Relaxed structures from a DFT study of the reaction N-SiH(NH2)(NMe2)* + NH3 → N-SiH(NH2)2* + HNMe2 (co-reactant's ligand exchange; following N-H* + SiH(NMe2)3 → N-SiH(NMe2)2* + HNMe2 and then N-SiH(NMe2)2* + NH3 → N-SiH(NH2)(NMe2)* + HNMe2; the grafted Si is bonded to one NH of the surface) on β-Si3N4(0001) with 6.0 NH2 and 6.0 NH per nm²

They can include metastable forms, forms that only their symmetry keeps from distorting, and reference structures, such as a clean host or a free molecule. Many lattices were held, and may come from another functional. Learned potentials proposed many of the starting structures, and made any amorphous part.

A slab (2 C, 56 H, 72 N and 46 Si atoms), relaxed in r2SCAN+rVV10 with the first 60 atoms held:
176
Lattice="13.1581 0 0 -6.5791 11.3953 0 0 0 27.5" pbc="T T F"
H 10.907 0.976 6
H 6.859 1.361 6
H 1.971 1.461 6
H 4.328 4.775 6
H 0.28 5.159 6
H 8.55 5.26 6
H -2.251 8.573 6
H 6.859 8.958 6
H 1.971 9.058 6
H 4.546 1.866 6.36
H -0.657 2.727 6.36
H 9.268 3.005 6.359
H -2.033 5.664 6.36
H 5.922 6.525 6.36
H 2.69 6.803 6.359
H 4.546 9.463 6.36
H -0.657 10.323 6.36
H -3.89 10.602 6.359
N 8.772 0 7.197
Si 10.487 0.212 7.197
Si 7.731 1.378 7.197
Si 1.52 2.207 7.197
N -0.203 2.392 7.197
N 4.609 2.426 7.197
N 8.752 2.779 7.197
N 2.193 3.798 7.197
Si 3.908 4.011 7.197
Si 1.152 5.177 7.197
Si 8.099 6.006 7.197
N -1.97 6.225 7.197
N 6.376 6.19 7.197
N 2.173 6.577 7.197
N -4.386 7.597 7.197
Si -2.672 7.809 7.197
Si 7.731 8.975 7.197
Si 1.52 9.804 7.197
N -0.203 9.989 7.197
N 4.609 10.023 7.197
N -4.406 10.375 7.197
N 4.386 0 8.649
N 10.985 1.02 8.649
N 1.97 1.372 8.649
N 6.782 1.406 8.649
Si 5.059 1.591 8.649
Si -1.152 2.42 8.649
Si 9.251 3.586 8.649
N -2.193 3.798 8.649
N 4.406 4.818 8.649
N 0.203 5.205 8.649
N 8.549 5.171 8.649
Si -1.52 5.39 8.649
Si 5.427 6.218 8.649
Si 2.672 7.384 8.649
N 4.386 7.597 8.649
N -2.173 8.617 8.649
N 1.97 8.969 8.649
N 6.782 9.003 8.649
Si 5.059 9.188 8.649
Si -1.152 10.017 8.649
Si -3.908 11.183 8.649
Si 10.491 0.202 10.101
Si 7.737 1.388 10.104
Si 1.505 2.208 10.102
N -0.219 2.393 10.094
N 4.62 2.414 10.098
N 8.758 2.792 10.095
N 2.193 3.799 10.132
Si 3.914 3.998 10.102
Si 1.158 5.189 10.101
Si 8.085 6.005 10.102
N -1.963 6.211 10.094
N 6.36 6.19 10.095
N 2.182 6.59 10.093
N -4.386 7.596 10.13
Si -2.665 7.797 10.099
Si 7.739 8.986 10.1
Si 1.505 9.803 10.104
N -0.219 9.989 10.092
N 4.617 10.011 10.093
N -4.399 10.389 10.094
N 2.193 11.394 10.131
N -2.17 8.604 11.549
N 4.385 0.003 11.648
N 10.989 1.005 11.552
N 1.952 1.376 11.555
N 6.798 1.416 11.56
Si 5.081 1.588 11.561
Si -1.165 2.41 11.555
Si 9.24 3.597 11.56
N 10.96 3.798 11.649
N 4.411 4.803 11.557
N 0.212 5.218 11.555
N 8.528 5.172 11.557
Si -1.509 5.385 11.555
Si 5.418 6.207 11.557
Si 2.669 7.401 11.552
N 1.948 8.97 11.56
N 6.795 9.013 11.553
Si 5.077 9.187 11.551
Si -1.163 10.009 11.553
Si -3.912 11.199 11.555
N 4.388 7.599 11.651
N -0.155 2.427 12.933
N 4.576 2.456 12.946
N 8.743 2.724 12.944
N 6.418 6.214 12.944
N -2.023 6.253 12.935
N 2.192 6.501 12.927
N -0.158 10.023 12.931
N 4.577 10.062 12.93
N -4.409 10.324 12.938
Si 10.479 0.236 13.018
Si 7.722 1.354 13.031
Si 1.537 2.206 13.017
Si 3.898 4.022 13.016
Si 1.143 5.151 13.014
Si 8.114 6.006 13.019
Si -2.689 7.827 13.007
Si 7.72 8.962 13.017
Si 1.534 9.808 13.03
N 2.196 3.794 13.18
N 8.766 7.597 13.178
N 2.2 11.389 13.182
H 4.167 1.822 13.634
H 9.503 2.672 13.625
H -0.496 3.1 13.622
H -2.452 5.621 13.613
H 2.969 6.416 13.585
H 6.085 6.904 13.619
H 4.23 9.426 13.642
H -3.647 10.269 13.616
H -0.497 10.703 13.613
H 1.75 7.919 14.28
N 6.739 1.248 14.442
N 10.913 1.161 14.411
N 2.097 1.376 14.427
N 4.33 4.932 14.436
N 0.144 5.107 14.424
N 8.685 5.179 14.425
N -2.246 8.746 14.4
N 1.969 8.906 14.426
N 6.722 8.888 14.429
H 11.896 1.362 14.539
H 5.32 5.116 14.55
H -0.536 5.852 14.51
H -1.262 8.961 14.504
H 1.786 0.421 14.551
H 8.384 4.223 14.564
H 6.083 9.654 14.601
H 6.088 1.986 14.663
H 7.179 0.844 15.26
H 10.499 0.804 15.262
H 1.992 1.911 15.28
H 3.941 4.525 15.28
H 0.666 4.996 15.285
H 8.635 5.716 15.281
H -2.641 8.402 15.266
H 7.227 8.643 15.271
H 3.871 10.07 15.813
H 3.438 6.992 15.979
Si 2.644 9.231 15.959
H -0.303 7.937 16.345
N 2.956 7.649 16.584
H -1.544 10.153 16.721
N 1.694 10.164 17.032
H -1.615 7.105 17.207
C -0.665 7.652 17.338
H 3.318 7.576 17.524
H 0.895 9.77 17.536
H -2.817 9.268 17.586
H 2.162 10.864 17.589
C -1.829 9.75 17.697
H 0.078 6.978 17.769
N -0.792 8.843 18.167
H -1.93 10.588 18.391
H -0.977 8.574 19.126

A slab (2 C, 56 H, 72 N and 46 Si atoms), relaxed in r2SCAN+rVV10 with the first 60 atoms held:
176
Lattice="13.1581 0 0 -6.5791 11.3953 0 0 0 27.5" pbc="T T F"
H 10.907 0.976 6
H 6.859 1.361 6
H 1.971 1.461 6
H 4.328 4.775 6
H 0.28 5.159 6
H 8.55 5.26 6
H -2.251 8.573 6
H 6.859 8.958 6
H 1.971 9.058 6
H 4.546 1.866 6.36
H -0.657 2.727 6.36
H 9.268 3.005 6.359
H -2.033 5.664 6.36
H 5.922 6.525 6.36
H 2.69 6.803 6.359
H 4.546 9.463 6.36
H -0.657 10.323 6.36
H -3.89 10.602 6.359
N 8.772 0 7.197
Si 10.487 0.212 7.197
Si 7.731 1.378 7.197
Si 1.52 2.207 7.197
N -0.203 2.392 7.197
N 4.609 2.426 7.197
N 8.752 2.779 7.197
N 2.193 3.798 7.197
Si 3.908 4.011 7.197
Si 1.152 5.177 7.197
Si 8.099 6.006 7.197
N -1.97 6.225 7.197
N 6.376 6.19 7.197
N 2.173 6.577 7.197
N -4.386 7.597 7.197
Si -2.672 7.809 7.197
Si 7.731 8.975 7.197
Si 1.52 9.804 7.197
N -0.203 9.989 7.197
N 4.609 10.023 7.197
N -4.406 10.375 7.197
N 4.386 0 8.649
N 10.985 1.02 8.649
N 1.97 1.372 8.649
N 6.782 1.406 8.649
Si 5.059 1.591 8.649
Si -1.152 2.42 8.649
Si 9.251 3.586 8.649
N -2.193 3.798 8.649
N 4.406 4.818 8.649
N 0.203 5.205 8.649
N 8.549 5.171 8.649
Si -1.52 5.39 8.649
Si 5.427 6.218 8.649
Si 2.672 7.384 8.649
N 4.386 7.597 8.649
N -2.173 8.617 8.649
N 1.97 8.969 8.649
N 6.782 9.003 8.649
Si 5.059 9.188 8.649
Si -1.152 10.017 8.649
Si -3.908 11.183 8.649
Si 10.494 0.201 10.106
Si 7.738 1.387 10.102
Si 1.504 2.208 10.102
N -0.222 2.391 10.097
N 4.619 2.414 10.094
N 8.761 2.79 10.094
N 2.192 3.798 10.125
Si 3.913 3.998 10.101
Si 1.159 5.189 10.101
Si 8.086 6.008 10.1
N -1.963 6.211 10.095
N 6.362 6.19 10.094
N 2.181 6.591 10.094
N -4.384 7.598 10.131
Si -2.664 7.798 10.101
Si 7.74 8.987 10.1
Si 1.505 9.803 10.105
N -0.219 9.99 10.092
N 4.619 10.01 10.095
N -4.4 10.39 10.094
N 2.194 11.393 10.133
Si 9.247 3.604 11.549
Si 5.078 9.179 11.549
Si -1.167 10.013 11.55
N 4.383 0.007 11.642
N 10.99 0.998 11.565
N 1.947 1.376 11.555
N 6.799 1.42 11.556
Si 5.079 1.593 11.558
Si -1.163 2.405 11.563
N 4.412 4.799 11.552
N 0.214 5.221 11.554
N 8.536 5.178 11.553
Si -1.504 5.387 11.556
Si 5.416 6.2 11.555
Si 2.668 7.4 11.555
N 4.387 7.594 11.647
N -2.165 8.601 11.555
N 1.944 8.97 11.564
N 6.798 9.009 11.554
Si -3.913 11.202 11.555
N -2.193 3.798 11.654
N -0.158 2.424 12.948
N 4.578 2.46 12.942
N 8.743 2.729 12.93
N 6.426 6.213 12.935
N -2.014 6.252 12.94
N 2.188 6.516 12.942
N -0.165 10.039 12.928
N 4.57 10.048 12.925
N -4.404 10.323 12.935
Si 10.477 0.217 13.034
Si 7.72 1.36 13.024
Si 1.541 2.21 13.019
Si 3.901 4.026 13.022
Si 1.147 5.156 13.013
Si 8.118 6.008 13.015
Si -2.677 7.828 13.018
Si 7.73 8.959 13.013
Si 1.524 9.81 13.028
N 8.772 -0.001 13.185
N 2.196 3.798 13.155
N -4.382 7.595 13.183
H 4.164 1.828 13.629
H 9.46 2.78 13.647
H -0.463 3.145 13.607
H -2.431 5.618 13.623
H 2.983 6.399 13.578
H 6.071 6.865 13.633
H -3.65 10.285 13.622
H -0.504 10.721 13.608
H 4.259 9.42 13.663
H 1.84 7.926 14.3
N 6.738 1.294 14.434
N 2.117 1.393 14.426
N 4.302 4.941 14.422
N 0.16 5.075 14.429
N 8.671 5.17 14.43
N -2.236 8.736 14.419
N 1.947 8.932 14.444
N 6.732 8.918 14.434
N 10.983 0.952 14.507
H 11.861 1.454 14.525
H -1.26 8.98 14.526
H 6.135 9.728 14.549
H 1.792 0.451 14.594
H 6.066 2.026 14.613
H 8.277 4.253 14.592
H 5.27 5.126 14.635
H -0.514 5.819 14.557
H 10.297 1.337 15.14
H 3.729 4.778 15.246
H 7.177 0.941 15.274
H 2.094 1.955 15.267
H 0.72 4.934 15.264
H 8.622 5.734 15.27
H -2.634 8.404 15.287
H 7.276 8.764 15.276
H 0.115 7.73 15.913
Si 2.387 9.466 16.002
H 4.463 10.491 16.011
H 4.668 8.853 16.142
H 1.836 10.835 16.231
N 4.056 9.629 16.367
H 2.387 6.218 16.957
C 0.345 7.906 16.964
N 2.497 5.205 17.065
N 1.735 8.306 17.125
H -0.359 8.664 17.351
H 0.151 6.976 17.517
H 1.711 4.886 17.625
H 3.32 5.07 17.645
C 2.076 8.463 18.534
H 3.111 8.792 18.633
H 1.426 9.197 19.039
H 1.958 7.506 19.06

A slab (2 C, 56 H, 72 N and 46 Si atoms), relaxed in r2SCAN+rVV10 with the first 60 atoms held:
176
Lattice="13.1581 0 0 -6.5791 11.3953 0 0 0 27.5" pbc="T T F"
H 10.907 0.976 6
H 6.859 1.361 6
H 1.971 1.461 6
H 4.328 4.775 6
H 0.28 5.159 6
H 8.55 5.26 6
H -2.251 8.573 6
H 6.859 8.958 6
H 1.971 9.058 6
H 4.546 1.866 6.36
H -0.657 2.727 6.36
H 9.268 3.005 6.359
H -2.033 5.664 6.36
H 5.922 6.525 6.36
H 2.69 6.803 6.359
H 4.546 9.463 6.36
H -0.657 10.323 6.36
H -3.89 10.602 6.359
N 8.772 0 7.197
Si 10.487 0.212 7.197
Si 7.731 1.378 7.197
Si 1.52 2.207 7.197
N -0.203 2.392 7.197
N 4.609 2.426 7.197
N 8.752 2.779 7.197
N 2.193 3.798 7.197
Si 3.908 4.011 7.197
Si 1.152 5.177 7.197
Si 8.099 6.006 7.197
N -1.97 6.225 7.197
N 6.376 6.19 7.197
N 2.173 6.577 7.197
N -4.386 7.597 7.197
Si -2.672 7.809 7.197
Si 7.731 8.975 7.197
Si 1.52 9.804 7.197
N -0.203 9.989 7.197
N 4.609 10.023 7.197
N -4.406 10.375 7.197
N 4.386 0 8.649
N 10.985 1.02 8.649
N 1.97 1.372 8.649
N 6.782 1.406 8.649
Si 5.059 1.591 8.649
Si -1.152 2.42 8.649
Si 9.251 3.586 8.649
N -2.193 3.798 8.649
N 4.406 4.818 8.649
N 0.203 5.205 8.649
N 8.549 5.171 8.649
Si -1.52 5.39 8.649
Si 5.427 6.218 8.649
Si 2.672 7.384 8.649
N 4.386 7.597 8.649
N -2.173 8.617 8.649
N 1.97 8.969 8.649
N 6.782 9.003 8.649
Si 5.059 9.188 8.649
Si -1.152 10.017 8.649
Si -3.908 11.183 8.649
Si 10.492 0.201 10.103
Si 7.739 1.389 10.102
Si 1.504 2.209 10.1
N -0.221 2.39 10.095
N 4.621 2.415 10.095
N 8.76 2.791 10.095
N 2.192 3.799 10.126
Si 3.913 3.998 10.101
Si 1.158 5.189 10.1
Si 8.085 6.005 10.103
N -1.964 6.211 10.095
N 6.36 6.191 10.097
N 2.18 6.592 10.093
N -4.385 7.595 10.132
Si -2.664 7.797 10.101
Si 7.741 8.985 10.099
Si 1.505 9.802 10.106
N -0.218 9.988 10.091
N 4.619 10.01 10.096
N -4.399 10.388 10.092
N 2.194 11.393 10.133
Si -1.166 10.012 11.548
Si -3.909 11.203 11.549
N 4.386 0.006 11.636
N 10.99 0.998 11.559
N 1.95 1.375 11.552
N 6.801 1.417 11.559
Si 5.083 1.59 11.556
Si -1.164 2.406 11.559
Si 9.244 3.598 11.559
N 10.963 3.796 11.649
N 4.411 4.8 11.555
N 0.211 5.217 11.551
N 8.529 5.173 11.559
Si -1.508 5.384 11.556
Si 5.414 6.203 11.557
Si 2.666 7.403 11.552
N -2.167 8.601 11.554
N 1.944 8.973 11.567
N 6.798 9.011 11.556
Si 5.079 9.181 11.551
N 4.386 7.597 11.652
N -0.155 2.419 12.938
N 4.579 2.455 12.941
N 8.756 2.717 12.94
N 6.42 6.211 12.94
N -2.017 6.251 12.938
N 2.185 6.502 12.925
N -0.167 10.042 12.926
N 4.577 10.052 12.934
N -4.394 10.326 12.929
Si 10.48 0.227 13.027
Si 7.727 1.354 13.026
Si 1.54 2.205 13.016
Si 3.899 4.019 13.018
Si 1.143 5.145 13.01
Si 8.115 6.005 13.023
Si -2.682 7.824 13.016
Si 7.736 8.966 13.009
Si 1.521 9.809 13.04
N 2.196 3.792 13.155
N 8.77 7.596 13.184
N 2.2 11.384 13.196
H 4.163 1.823 13.626
H 9.515 2.669 13.622
H -0.487 3.099 13.624
H -2.434 5.618 13.623
H 2.958 6.433 13.589
H -3.638 10.28 13.613
H -0.504 10.724 13.607
H 6.045 6.827 13.657
H 4.281 9.403 13.656
H 1.594 7.904 14.196
N 10.925 1.133 14.424
N 6.73 1.275 14.433
N 2.112 1.392 14.427
N 4.313 4.904 14.446
N 0.166 5.082 14.431
N 8.677 5.174 14.428
N -2.238 8.739 14.413
N 1.861 8.868 14.436
H 11.903 1.366 14.536
H -1.261 8.992 14.493
N 6.762 8.98 14.455
H 1.809 0.443 14.592
H 6.067 2.019 14.597
H 8.38 4.216 14.558
H -0.504 5.828 14.566
H 6.231 9.839 14.565
H 5.296 4.993 14.668
H 10.52 0.788 15.285
H 7.211 0.997 15.278
H 2.086 1.953 15.27
H 3.753 4.652 15.258
H 0.724 4.924 15.263
H 8.622 5.704 15.288
H -2.604 8.385 15.288
H 7.341 8.835 15.276
H 5.047 8.221 15.46
H 4.07 6.905 15.569
N 4.189 7.867 15.881
Si 2.797 8.871 15.86
H 3.288 10.258 16.104
H -0.027 8.503 16.156
H 2.104 6.089 16.983
N 2.371 5.102 17.058
N 1.8 8.266 17.148
C 0.368 8.504 17.171
H 1.633 4.635 17.576
H 0.106 9.466 17.644
H 3.186 5.088 17.665
H -0.138 7.713 17.742
H 3.439 8.053 18.435
C 2.366 8.244 18.488
H 2.205 9.196 19.021
H 1.903 7.45 19.09

A slab (2 C, 56 H, 72 N and 46 Si atoms), relaxed in r2SCAN+rVV10 with the first 60 atoms held:
176
Lattice="13.1581 0 0 -6.5791 11.3953 0 0 0 27.5" pbc="T T F"
H 10.907 0.976 6
H 6.859 1.361 6
H 1.971 1.461 6
H 4.328 4.775 6
H 0.28 5.159 6
H 8.55 5.26 6
H -2.251 8.573 6
H 6.859 8.958 6
H 1.971 9.058 6
H 4.546 1.866 6.36
H -0.657 2.727 6.36
H 9.268 3.005 6.359
H -2.033 5.664 6.36
H 5.922 6.525 6.36
H 2.69 6.803 6.359
H 4.546 9.463 6.36
H -0.657 10.323 6.36
H -3.89 10.602 6.359
N 8.772 0 7.197
Si 10.487 0.212 7.197
Si 7.731 1.378 7.197
Si 1.52 2.207 7.197
N -0.203 2.392 7.197
N 4.609 2.426 7.197
N 8.752 2.779 7.197
N 2.193 3.798 7.197
Si 3.908 4.011 7.197
Si 1.152 5.177 7.197
Si 8.099 6.006 7.197
N -1.97 6.225 7.197
N 6.376 6.19 7.197
N 2.173 6.577 7.197
N -4.386 7.597 7.197
Si -2.672 7.809 7.197
Si 7.731 8.975 7.197
Si 1.52 9.804 7.197
N -0.203 9.989 7.197
N 4.609 10.023 7.197
N -4.406 10.375 7.197
N 4.386 0 8.649
N 10.985 1.02 8.649
N 1.97 1.372 8.649
N 6.782 1.406 8.649
Si 5.059 1.591 8.649
Si -1.152 2.42 8.649
Si 9.251 3.586 8.649
N -2.193 3.798 8.649
N 4.406 4.818 8.649
N 0.203 5.205 8.649
N 8.549 5.171 8.649
Si -1.52 5.39 8.649
Si 5.427 6.218 8.649
Si 2.672 7.384 8.649
N 4.386 7.597 8.649
N -2.173 8.617 8.649
N 1.97 8.969 8.649
N 6.782 9.003 8.649
Si 5.059 9.188 8.649
Si -1.152 10.017 8.649
Si -3.908 11.183 8.649
N 8.774 -0.001 10.134
Si 10.493 0.202 10.103
Si 7.739 1.39 10.103
Si 1.505 2.209 10.101
N -0.22 2.39 10.095
N 4.621 2.415 10.095
N 8.761 2.792 10.095
N 2.192 3.798 10.123
Si 3.913 3.998 10.103
Si 1.158 5.186 10.101
Si 8.085 6.005 10.102
N -1.962 6.211 10.095
N 6.36 6.191 10.095
N 2.18 6.591 10.094
N -4.385 7.596 10.134
Si -2.664 7.797 10.102
Si 7.74 8.987 10.099
Si 1.506 9.805 10.104
N -0.218 9.989 10.091
N 4.617 10.01 10.095
N -4.4 10.389 10.093
Si 2.667 7.403 11.547
Si 5.078 9.181 11.548
Si -1.17 10.013 11.546
N 4.382 0.005 11.636
N 10.993 0.999 11.56
N 1.95 1.377 11.554
N 6.801 1.416 11.558
Si 5.081 1.588 11.555
Si -1.16 2.408 11.561
Si 9.248 3.6 11.558
N 4.409 4.797 11.558
N 0.217 5.219 11.554
N 8.532 5.175 11.557
Si -1.502 5.386 11.557
Si 5.413 6.199 11.555
N -2.169 8.603 11.554
N 1.946 8.976 11.565
N 6.797 9.016 11.555
Si -3.914 11.204 11.552
N -2.191 3.798 11.65
N 4.386 7.597 11.654
N -0.152 2.42 12.941
N 4.582 2.446 12.942
N 8.758 2.717 12.938
N 6.431 6.229 12.927
N -2.018 6.256 12.936
N 2.181 6.502 12.921
N -0.171 10.044 12.924
N 4.569 10.05 12.932
N -4.404 10.328 12.935
Si 10.478 0.23 13.027
Si 7.724 1.358 13.027
Si 1.544 2.209 13.021
Si 3.905 4.007 13.032
Si 1.14 5.141 13.023
Si 8.122 6.01 13.019
Si -2.678 7.83 13.019
Si 7.732 8.964 13.01
Si 1.514 9.817 13.031
N 2.201 3.797 13.152
N -4.384 7.601 13.19
N 2.198 11.385 13.199
H 4.169 1.816 13.632
H 9.515 2.672 13.622
H -0.482 3.106 13.623
H -2.426 5.622 13.624
H 4.221 9.399 13.627
H -3.648 10.288 13.62
H -0.509 10.726 13.606
H 2.866 6.596 13.664
H 6.06 6.839 13.65
H 1.536 7.907 14.162
N 10.923 1.127 14.429
N 6.733 1.281 14.435
N 2.115 1.4 14.433
N 0.163 5.079 14.43
N 8.674 5.174 14.424
N -2.237 8.741 14.418
N 1.845 8.853 14.42
N 6.739 8.96 14.449
H 11.896 1.373 14.548
N 4.47 4.696 14.515
H 5.485 4.753 14.514
H -1.264 8.999 14.519
H 1.796 0.458 14.61
H 6.059 2.015 14.605
H 8.386 4.214 14.554
H -0.53 5.801 14.569
H 6.194 9.811 14.551
H 4.146 5.623 14.784
H 10.508 0.793 15.289
H 7.217 1.005 15.279
H 2.087 1.974 15.268
H 0.655 4.837 15.291
H 8.634 5.701 15.286
H 4.967 8.073 15.31
H -2.625 8.402 15.288
H 7.32 8.835 15.274
N 4.097 7.733 15.725
Si 2.727 8.788 15.864
H -0.003 7.933 16.032
H 2.994 4.477 16.233
H 3.16 10.178 16.195
H 4.311 7.152 16.526
N 2.189 4.75 16.799
H 2.197 5.77 16.848
C 0.34 7.933 17.067
N 1.783 8.071 17.118
H 0.033 6.982 17.524
H -0.177 8.746 17.603
H 2.346 4.404 17.739
C 2.293 8.072 18.476
H 3.377 8.221 18.484
H 2.084 7.117 18.979
H 1.843 8.872 19.085

A slab (2 C, 56 H, 72 N and 46 Si atoms), relaxed in r2SCAN+rVV10 with the first 60 atoms held:
176
Lattice="13.1581 0 0 -6.5791 11.3953 0 0 0 27.5" pbc="T T F"
H 10.907 0.976 6
H 6.859 1.361 6
H 1.971 1.461 6
H 4.328 4.775 6
H 0.28 5.159 6
H 8.55 5.26 6
H -2.251 8.573 6
H 6.859 8.958 6
H 1.971 9.058 6
H 4.546 1.866 6.36
H -0.657 2.727 6.36
H 9.268 3.005 6.359
H -2.033 5.664 6.36
H 5.922 6.525 6.36
H 2.69 6.803 6.359
H 4.546 9.463 6.36
H -0.657 10.323 6.36
H -3.89 10.602 6.359
N 8.772 0 7.197
Si 10.487 0.212 7.197
Si 7.731 1.378 7.197
Si 1.52 2.207 7.197
N -0.203 2.392 7.197
N 4.609 2.426 7.197
N 8.752 2.779 7.197
N 2.193 3.798 7.197
Si 3.908 4.011 7.197
Si 1.152 5.177 7.197
Si 8.099 6.006 7.197
N -1.97 6.225 7.197
N 6.376 6.19 7.197
N 2.173 6.577 7.197
N -4.386 7.597 7.197
Si -2.672 7.809 7.197
Si 7.731 8.975 7.197
Si 1.52 9.804 7.197
N -0.203 9.989 7.197
N 4.609 10.023 7.197
N -4.406 10.375 7.197
N 4.386 0 8.649
N 10.985 1.02 8.649
N 1.97 1.372 8.649
N 6.782 1.406 8.649
Si 5.059 1.591 8.649
Si -1.152 2.42 8.649
Si 9.251 3.586 8.649
N -2.193 3.798 8.649
N 4.406 4.818 8.649
N 0.203 5.205 8.649
N 8.549 5.171 8.649
Si -1.52 5.39 8.649
Si 5.427 6.218 8.649
Si 2.672 7.384 8.649
N 4.386 7.597 8.649
N -2.173 8.617 8.649
N 1.97 8.969 8.649
N 6.782 9.003 8.649
Si 5.059 9.188 8.649
Si -1.152 10.017 8.649
Si -3.908 11.183 8.649
Si 10.493 0.201 10.102
Si 7.739 1.39 10.102
Si 1.505 2.208 10.101
N -0.22 2.392 10.095
N 4.617 2.412 10.095
N 8.761 2.792 10.095
N 2.192 3.798 10.125
Si 3.913 3.997 10.1
Si 1.159 5.188 10.101
Si 8.087 6.007 10.102
N -1.962 6.212 10.095
N 6.362 6.191 10.094
N 2.182 6.589 10.092
N -4.386 7.597 10.133
Si -2.665 7.798 10.101
Si 7.739 8.987 10.101
Si 1.505 9.803 10.102
N -0.22 9.99 10.094
N 4.617 10.01 10.095
N -4.4 10.389 10.095
N 2.193 11.393 10.132
Si 2.671 7.398 11.55
N 4.382 0.003 11.648
N 10.991 1.002 11.556
N 1.951 1.376 11.554
N 6.795 1.419 11.555
Si 5.076 1.589 11.558
Si -1.161 2.409 11.559
Si 9.247 3.602 11.557
N 4.414 4.8 11.551
N 0.215 5.222 11.555
N 8.535 5.176 11.556
Si -1.504 5.388 11.558
Si 5.419 6.202 11.555
N 4.389 7.595 11.649
N -2.169 8.603 11.555
N 1.946 8.968 11.559
N 6.795 9.015 11.556
Si 5.076 9.183 11.553
Si -1.167 10.01 11.554
Si -3.915 11.2 11.558
N -2.192 3.799 11.65
N -0.156 2.418 12.941
N 4.578 2.456 12.944
N 8.752 2.727 12.938
N 6.425 6.209 12.937
N -2.009 6.257 12.941
N 2.196 6.508 12.935
N -0.163 10.029 12.935
N 4.561 10.05 12.935
N -4.413 10.327 12.942
Si 10.475 0.23 13.019
Si 7.723 1.364 13.018
Si 1.54 2.21 13.017
Si 3.902 4.023 13.014
Si 1.145 5.152 13.015
Si 8.12 6.006 13.02
Si -2.681 7.827 13.017
Si 7.722 8.959 13.018
Si 1.529 9.815 13.018
N 8.772 0 13.175
N 2.198 3.796 13.153
N -4.386 7.598 13.185
H 4.154 1.826 13.626
H 9.511 2.677 13.621
H -0.491 3.097 13.627
H -2.416 5.623 13.631
H 2.994 6.383 13.565
H 6.075 6.868 13.631
H 4.16 9.412 13.62
H -3.654 10.284 13.624
H -0.501 10.71 13.616
H 1.884 7.906 14.19
N 10.911 1.127 14.427
N 6.734 1.283 14.432
N 2.112 1.4 14.432
N 4.306 4.937 14.422
N 0.175 5.081 14.44
N 8.684 5.178 14.427
N -2.244 8.739 14.42
N 2.008 8.905 14.4
N 6.714 8.894 14.433
H 1.792 0.456 14.6
H 11.889 1.345 14.561
H 6.068 2.027 14.59
H 8.378 4.224 14.568
H 5.281 5.091 14.634
H -0.476 5.838 14.598
H -1.26 8.939 14.554
H 6.084 9.678 14.556
H 3.751 4.698 15.238
H 10.477 0.795 15.279
H 7.242 1.044 15.275
H 2.075 1.968 15.269
H 0.734 4.885 15.266
H 8.64 5.716 15.282
H -2.678 8.42 15.276
H 7.245 8.726 15.279
H 4.04 7.851 16.044
Si 2.14 9.258 16.06
H 2.538 10.683 16.22
H -0.858 7.809 16.65
N 3.26 8.077 16.651
H -0.962 10.342 16.707
H 0.711 7.04 16.916
H 2.666 5.905 16.974
N 2.444 4.913 17.097
N 0.754 9.129 17.073
C 0.07 7.862 17.24
H 0.48 11.192 17.296
C -0.091 10.264 17.379
H 3.213 4.504 17.618
H 3.576 8.159 17.608
H 1.637 4.869 17.712
H -0.197 7.694 18.294
H -0.469 10.197 18.409
